Q: What does SevenNet-l3i5 (machine-learned potential) give for In2Al2GaN4As in Imm2, #44?
A: The Hill-averaged shear modulus GH is 48.50 GPa, the VRH-averaged elastic modulus E is 127.3 GPa, the νH is 0.312, the Vickers hardness (empirical model) is 7.324 GPa, the longitudinal wave speed cL in a polycrystal is 5.687 km/s and the transverse wave speed cT in a polycrystalline solid is 2.974 km/s.

Task: estimate the r2SCAN meta-GGA result for InAlO2 in P63/mmc, #194.
Answer: Hill-averaged shear modulus GH 102.2 GPa, VRH-averaged elastic modulus E 255.2 GPa, C11 341.4 GPa, C12 94.57 GPa, C13 45.47 GPa and C33 470.9 GPa

Q: What does DFT (PBEsol) give for LaN in P63/mmc, #194?
A: The Hill-averaged shear modulus GH is 21.04 GPa, the VRH-averaged elastic modulus E is 59.32 GPa, the C11 is 131.0 GPa, the C12 is 123.9 GPa and the C13 is 70.89 GPa.

Q: What does PET-OMAD-S (machine-learned potential) give for LaYGaIn in F-43m, #216?
A: The Hill-averaged shear modulus GH is 15.99 GPa, the VRH-averaged elastic modulus E is 43.99 GPa, the C11 is 64.33 GPa, the C12 is 56.30 GPa, the C44 is 36.27 GPa and the νH is 0.376.

Q: What does EAM (force field) give for Ni3PdAg in C2/c, #15?
A: The Hill-averaged shear modulus GH is 37.48 GPa, the VRH-averaged elastic modulus E is 102.6 GPa, the highest Γ-point phonon frequency of the simulation cell is 249.7 cm⁻¹, the formation energy referenced to the Immm phases of Pd4Ag and Ni4Ag is 33.94 meV/atom, the νH is 0.369 and the longitudinal wave speed cL in a polycrystal is 4.317 km/s.

Task: estimate the PET-OMat-S (machine-learned potential) result for Cd2SiGePAs3 in P1.
Answer: Hill-averaged shear modulus GH 29.95 GPa, VRH-averaged elastic modulus E 76.50 GPa, νH 0.277, longitudinal wave speed cL in a polycrystal 4.462 km/s, transverse wave speed cT in a polycrystalline solid 2.478 km/s and Debye temperature ΘD from the average sound velocity 282.0 K

Q: What does SevenNet-l3i5 (machine-learned potential) give for Mg2AsSbO6 in R-3, #148?
A: The Hill-averaged shear modulus GH is 59.01 GPa, the VRH-averaged elastic modulus E is 152.0 GPa, the C11 is 252.5 GPa, the C12 is 93.77 GPa, the C13 is 65.21 GPa and the C33 is 159.3 GPa.

Task: estimate the HSE06 hybrid DFT result for Rh4Sn7Pb in P-43m, #215.
Answer: Hill-averaged shear modulus GH 29.75 GPa, VRH-averaged elastic modulus E 82.09 GPa, highest Γ-point phonon frequency of the simulation cell 183.9 cm⁻¹, formation energy referenced to the Fm-3m phases of RhSn2 and RhPb2 4.717 meV/atom, νH 0.380 and longitudinal wave speed cL in a polycrystal 4.044 km/s

Q: What does SevenNet-l3i5 (machine-learned potential) give for Mg2Ni in I4/mcm?
A: The Hill-averaged shear modulus GH is 25.17 GPa, the VRH-averaged elastic modulus E is 67.59 GPa, the C11 is 102.3 GPa, the C12 is 67.70 GPa, the C13 is 51.24 GPa and the C33 is 101.8 GPa.

Task: estimate the DFT (PBEsol) result for Re2As3P5 in P1, #1.
Answer: Hill-averaged shear modulus GH 93.24 GPa, VRH-averaged elastic modulus E 231.0 GPa, νH 0.239, longitudinal wave speed cL in a polycrystal 6.085 km/s, transverse wave speed cT in a polycrystalline solid 3.564 km/s and Debye temperature ΘD from the average sound velocity 457.4 K

Q: What does PET-MAD-S 1.6 (machine-learned potential) give for In4AuCu in I422?
A: The Hill-averaged shear modulus GH is 15.14 GPa, the VRH-averaged elastic modulus E is 41.93 GPa, the C11 is 88.11 GPa, the C12 is 38.34 GPa, the C13 is 50.52 GPa and the C33 is 93.58 GPa.

Task: estimate the MACE-MPA-0+D3(BJ) (machine-learned potential) result for CaSiGeO5 in C2/c, #15.
Answer: Hill-averaged shear modulus GH 66.67 GPa, VRH-averaged elastic modulus E 173.6 GPa, highest Γ-point phonon frequency of the simulation cell 949.5 cm⁻¹, formation energy referenced to the C2/c phases of CaGe2O5 and CaSi2O5 -32.37 meV/atom, νH 0.302 and longitudinal wave speed cL in a polycrystal 7.506 km/s

Task: estimate the DFT (PBEsol) result for Na2Zn2GeSn in P-6m2, #187.
Answer: Hill-averaged shear modulus GH 24.15 GPa, VRH-averaged elastic modulus E 59.62 GPa, C11 108.9 GPa, C12 28.58 GPa, C13 21.54 GPa and C33 33.28 GPa

Q: What does DFT (PBEsol) give for Na2CdOTe in P4/mmm, #123?
A: The Hill-averaged shear modulus GH is 29.04 GPa, the VRH-averaged elastic modulus E is 73.38 GPa, the C11 is 87.42 GPa, the C12 is 15.76 GPa, the C13 is 40.08 GPa and the C33 is 113.3 GPa.

Task: estimate the DFT-LDA result for Cu2InGaO4 in P2/m, #10.
Answer: Hill-averaged shear modulus GH 50.18 GPa, VRH-averaged elastic modulus E 137.0 GPa, νH 0.365, longitudinal wave speed cL in a polycrystal 6.012 km/s and transverse wave speed cT in a polycrystalline solid 2.773 km/s

Task: estimate the DFT (PBEsol) result for NaRbK2OI2 in I4mm, #107.
Answer: Hill-averaged shear modulus GH 6.75 GPa, VRH-averaged elastic modulus E 17.61 GPa, C11 31.34 GPa, C12 6.02 GPa and C13 8.07 GPa

Task: estimate the DFT (PBEsol) result for SrAg2Se2 in I4/mmm.
Answer: Hill-averaged shear modulus GH 19.67 GPa, VRH-averaged elastic modulus E 53.28 GPa, energy relative to the P-3m1 phase 51.04 meV/atom, νH 0.354 and longitudinal wave speed cL in a polycrystal 3.585 km/s

Q: What does DFT (PBEsol) give for HgIn2TeSe3 in Cm, #8?
A: The Hill-averaged shear modulus GH is 15.17 GPa, the VRH-averaged elastic modulus E is 39.31 GPa, the highest Γ-point phonon frequency of the simulation cell is 201.0 cm⁻¹, the formation energy referenced to the P-42m phases of HgIn2Se4 and HgIn2Te4 is 3.974 meV/atom, the νH is 0.296 and the longitudinal wave speed cL in a polycrystal is 2.884 km/s.

Q: What does DFT (PBEsol) give for Ga2B2As2PSb in P2, #3?
A: The Hill-averaged shear modulus GH is 58.95 GPa, the VRH-averaged elastic modulus E is 145.7 GPa, the νH is 0.236, the Vickers hardness (empirical model) is 8.901 GPa, the longitudinal wave speed cL in a polycrystal is 5.696 km/s and the transverse wave speed cT in a polycrystalline solid is 3.349 km/s.

Task: estimate the SevenNet-l3i5 (machine-learned potential) result for Cr2Ta2C3 in C2/m, #12.
Answer: Hill-averaged shear modulus GH 83.25 GPa, VRH-averaged elastic modulus E 223.8 GPa, νH 0.344, longitudinal wave speed cL in a polycrystal 5.676 km/s, transverse wave speed cT in a polycrystalline solid 2.766 km/s and Debye temperature ΘD from the average sound velocity 416.7 K

Task: estimate the PET-OMAD-S (machine-learned potential) result for LaNi2Si2 in I4/mmm, #139.
Answer: Hill-averaged shear modulus GH 58.04 GPa, VRH-averaged elastic modulus E 149.6 GPa, C11 205.2 GPa, C12 74.70 GPa, C13 89.68 GPa and C33 150.6 GPa

Q: What does MACE-MPA-0 (machine-learned potential) give for Pt5Ga in C2/m?
A: The Hill-averaged shear modulus GH is 49.18 GPa, the VRH-averaged elastic modulus E is 137.3 GPa, the νH is 0.396, the longitudinal wave speed cL in a polycrystal is 3.910 km/s, the transverse wave speed cT in a polycrystalline solid is 1.620 km/s and the Debye temperature ΘD from the average sound velocity is 219.2 K.

Task: estimate the DFT (PBEsol) result for BaTiN2 in P4/nmm, #129.
Answer: Hill-averaged shear modulus GH 48.36 GPa, VRH-averaged elastic modulus E 127.1 GPa, C11 195.1 GPa, C12 142.4 GPa and C13 65.49 GPa

Task: estimate the PET-OMat-S (machine-learned potential) result for MgBe2ZnSe4 in P-42m, #111.
Answer: Hill-averaged shear modulus GH 30.73 GPa, VRH-averaged elastic modulus E 78.70 GPa, C11 85.87 GPa, C12 43.72 GPa, C13 45.66 GPa and C33 96.80 GPa

Task: estimate the PET-OMat-S (machine-learned potential) result for CoPtMn in Imm2, #44.
Answer: Hill-averaged shear modulus GH 140.5 GPa, VRH-averaged elastic modulus E 365.5 GPa, νH 0.301, longitudinal wave speed cL in a polycrystal 5.876 km/s, transverse wave speed cT in a polycrystalline solid 3.135 km/s and Debye temperature ΘD from the average sound velocity 455.9 K

Task: estimate the PET-MAD-S 1.6 (machine-learned potential) result for K2RbYI6 in R3, #146.
Answer: Hill-averaged shear modulus GH 3.42 GPa, VRH-averaged elastic modulus E 9.25 GPa, C11 15.33 GPa, C12 10.64 GPa, C13 7.46 GPa and C33 13.76 GPa

Q: What does PET-OMat-S (machine-learned potential) give for Sc2ZrIn in Pmm2, #25?
A: The Hill-averaged shear modulus GH is 29.06 GPa, the VRH-averaged elastic modulus E is 75.80 GPa, the νH is 0.304, the longitudinal wave speed cL in a polycrystal is 4.428 km/s, the transverse wave speed cT in a polycrystalline solid is 2.349 km/s and the Debye temperature ΘD from the average sound velocity is 273.5 K.

Task: estimate the SevenNet-0 (machine-learned potential) result for Ti3Ta2NbW3Al3 in Imm2.
Answer: Hill-averaged shear modulus GH 17.38 GPa, VRH-averaged elastic modulus E 50.31 GPa, highest Γ-point phonon frequency of the simulation cell 263.4 cm⁻¹, formation energy referenced to the F-43m phases of TiNbWAl and TiTaWAl -1.926 meV/atom, νH 0.447 and longitudinal wave speed cL in a polycrystal 4.191 km/s

Q: What does PET-OMat-S (machine-learned potential) give for Zn3WN4 in I-42m, #121?
A: The Hill-averaged shear modulus GH is 61.97 GPa, the VRH-averaged elastic modulus E is 161.6 GPa, the C11 is 194.1 GPa, the C12 is 107.5 GPa, the C13 is 111.1 GPa and the C33 is 189.9 GPa.

Task: estimate the GFN1-xTB (tight binding) result for Pb5Se4Te in R-3m.
Answer: Hill-averaged shear modulus GH 49.16 GPa, VRH-averaged elastic modulus E 126.2 GPa, C11 164.3 GPa, C12 42.45 GPa, C13 85.11 GPa and C33 122.3 GPa

Q: What does DFT (PBEsol) give for AlIn2Ga2As5 in Cm, #8?
A: The Hill-averaged shear modulus GH is 34.65 GPa, the VRH-averaged elastic modulus E is 87.98 GPa, the highest Γ-point phonon frequency of the simulation cell is 347.2 cm⁻¹, the formation energy referenced to the Imm2 phases of Al3Ga2As5 and In3Ga2As5 is 2.394 meV/atom, the νH is 0.270 and the Vickers hardness (empirical model) is 5.232 GPa.

Q: What does SevenNet-0 (machine-learned potential) give for Li3HF2 in Immm, #71?
A: The Hill-averaged shear modulus GH is 33.24 GPa, the VRH-averaged elastic modulus E is 76.07 GPa, the νH is 0.144, the longitudinal wave speed cL in a polycrystal is 6.335 km/s, the transverse wave speed cT in a polycrystalline solid is 4.084 km/s and the Debye temperature ΘD from the average sound velocity is 659.0 K.